Computed values

Within r2SCAN, Mg_Zn at the (111) intrinsic stacking fault in ZnS (space group F-43m) (charge 0) (remark: not checked against measurements) is found to have a segregation energy at the site closest to the fault plane (negative = bound) of -0.025 eV and a change in fault energy per 1% of sites, estimated for a dilute random solid solution of -0.5 mJ/m². Lithium on a niobium site at a coherent twin boundary (CTB) on (112) in Nb (space group Im-3m) (after sliding sideways from the ideal structure) was studied in RPBE on r2SCAN geometries (remark: not checked against measurements; the reference site may not be converged), where its segregation energy at the site closest to the fault plane (negative = bound) equals -0.128 eV. Within BEEF-vdW on rescaled rev-vdW-DF2 geometries, H in place of one Si atom 0.6 Å below the Ni-terminated δ-Ni2Si(100) surface (axes b < a < c, H sits at the side of the vacancy, whose formation is included) (remark: the same calculation in rev-vdW-DF2 missed its lab check on pure metals) is found to have an impurity segregation energy, E(this site) − E(same site type 3.5 Å deep) of 0.01 eV. Within PBEsol on r2SCAN geometries, Ni on Pt's site at the top of the slip by 1/6[11-2] on (111) in Pt (space group Fm-3m) (remark: not checked against measurements) is found to have a segregation energy at the site closest to the fault plane (negative = bound) of 0.066 eV and a ΔE_seg (most favorable site near the fault, negative = segregation favored) of -0.018 eV.